First-principles data

Ra2ZrTiO6 (P4mm) / r²SCANh / calculated band-gap energy: 3.71 eV
Fe₂O₃ (ferric oxide) (Pnma) / r²SCAN+U / mass per unit volume: 4.79 g cm⁻³ / E_compound − E_competing phases: 46 meV atom⁻¹ [measured: Fe2O3 (R-3c): density 5.1 g/cm³ (293 K)]
Ca2Pt9B5 (Cm) / r2SCAN / net magnetic moment μ: 0.00 μB/atom
TiCuGeAs (P4/nmm) / r²SCAN+rVV10 / calculated band-gap energy: 0.00 eV